crystal	case	method	remark	zinc 2p core-level binding energy minus its mean value in the film without defects [eV]
amorphous InGaZnO4	Zn atom (neighbours O at 1.94, 1.96 and 2.07 Å; H at 1.62 Å; nearest metal Ga at 2.85 Å; 1.62 Å from the defect) at interstitial H (charge -1; as H on metal; nearest metals Zn at 1.6 Å, Ga at 1.8 Å, Ga at 2.7 Å, In at 3.1 Å and Ga at 3.3 Å)	LAK ΔSCF on r2SCAN geometries	not checked against measurements; a learned potential made the glass; usually not the lowest form at this charge; without the cell's charged background, about 0.2 eV higher per unit of positive charge	0.18